- elementary step CCCCC* + * → CCC* + C2* on Mo(110): rev-vdW-DF2 (remark: this method missed its lab check) activation energy from the adsorbed reactant 0.59 eV
- the reaction CH3CH2CHC* → CH3CHCHC* + H* on Ir(211): RPBE//rev-vdW-DF2 activation energy from the adsorbed reactant 0.64 eV
- elementary step (CH3)2NNH2* + * → N(CH3)2* + NH2* on Ru(0001): r2SCAN+rVV10//rev-vdW-DF2 (remark: the same calculation in rev-vdW-DF2 missed its lab check) activation energy from the adsorbed reactant 0.44 eV, transition-state energy referenced to the vapor-phase reactant -1.63 eV
- dissociation of adsorbed SiI2CH3 into adsorbed CH3 and SiI2 on the Si-terminated (112) surface of tetragonal MoSi2: r2SCAN+rVV10//rev-vdW-DF2 (remark: the same calculation in rev-vdW-DF2 missed its lab check; only an estimate, as no saddle converged) activation energy from the adsorbed reactant 1.13 eV
- RhCl(CO)2* → RhCl(CO)* + CO* on NH-precovered Rh(111) (4.0 NH/nm²), surface cell area 1.01 nm²: rev-vdW-DF2 (remark: this method missed its lab check on clean surfaces' barriers; the barrier may be too high, as the path starts above the reactants' lowest state; the layer rearranges into a higher form than its reference, and a lower one may exist; the saddle is mainly another motion than the bond's breaking) activation energy from the adsorbed reactant 0.39 eV, transition-state energy referenced to the vapor-phase reactant -3.05 eV, difference in gas-referenced transition-state energy between the covered and clean surfaces (covered − clean) 0.24 eV